formula	symmetry	case	theory	remark	result	observed
CdZn5S6	P3m1, no. 156	-	DFT (PBEsol)	-	calculated smallest direct gap 1.565 eV	-
TaRuCoAl	P4mm, no. 99	pressure: 6 GPa	DFT (PBEsol)	-	lowest optical phonon at the zone centre (negative if imaginary) 150.0 cm⁻¹	-
PbZrO3	Pnma	+2% uniaxial strain along [010]	DFT (PBEsol)	-	lattice constant a 5.803 Å; lattice constant b 8.389 Å; lattice constant c 5.765 Å; density 8.199 g/cm³; mean distance to the nearest neighbour 2.186 Å; shortest distance from Zr to its first shell of neighbours 2.093 Å	unstrained PbZrO3 (Pbam): density 8.3 g/cm³
PbZnSe2	R-3m, no. 166	-	DFT-LDA	without LO-TO splitting	highest zone-center phonon frequency 166 cm⁻¹	-